When a slab model of the monoclinic ZrO2 (-111) surface (P21/c, free-standing, 6 cation layers) (with 2 H2O taken up on each face, doped with 1 La for Zr and 1 interstitial H per 44 Å² cell, dopants in the middle layers) is calculated with PBEsol on r2SCAN+rVV10 geometries (remark: not checked against measurements), the doping reaction energy (reactants: H2O and hexagonal La2O3, by-product: monoclinic ZrO2) is 0.687 eV per La.

We ran PBEsol on r2SCAN+rVV10 geometries on a free-standing (111) slab of polar orthorhombic (Pca21) HfO2 with 6 cation layers (c-polarized, +P face with 1 extra OH⁻ and −P face with 1 extra H⁺, doped 2 La for Hf with 1 O vacancy per 45 Å² cell, dopants at the −P surface) (remark: not checked against measurements; includes a lasting rearrangement of the host) and found that its energy of solution of lanthanum from hexagonal La2O3, forming monoclinic HfO2 is -0.656 eV per La.